First-principles data

According to r2SCAN + harmonic transition-state theory, a Si dangling bond with three Si back-bonds in the near-interface region of Si(001) covered by HfO₂ (0.7 Å into the Si from interface 2, the lower (001) face of Si against HfO2, total charge 0, reaction: Si• + H2 → Si-H + H) (remark: one path at one site in one model; the released atom ends up bonded, not free; only H's modes are counted; no tunnelling; the same calculation in HSE06 missed its lab check) has a kinetic isotope effect on the forward rate, hydrogen over deuterium (at 125 °C) of 3.7, a kinetic isotope effect on the forward rate, hydrogen over deuterium (at 400 °C) of 2.6, a kinetic isotope effect on the reverse rate, hydrogen over deuterium (at 125 °C) of 2.7 and a kinetic isotope effect on the reverse rate, hydrogen over deuterium (at 400 °C) of 1.9.